Calculated properties

We ran CCSD(T)//ωB97X-D3(BJ) on the gas-phase ion-pair formation e⁻ + Se(NH2)(NHtBu) → Se(NH2)⁻ + NHtBu⁺ (rearranged) + e⁻ (remark: not checked against measurements) and found that its thermochemical threshold energy at 0 K is 5.87 eV.
When the gas-phase dissociative electron attachment e⁻ + WO2(NEt2)2 → WO2(NEt2) + NEt2⁻ is calculated with PBE0-D3(BJ)//ωB97X-D3(BJ) (remark: not checked against measurements), the thermochemical threshold energy at 0 K is 3.22 eV.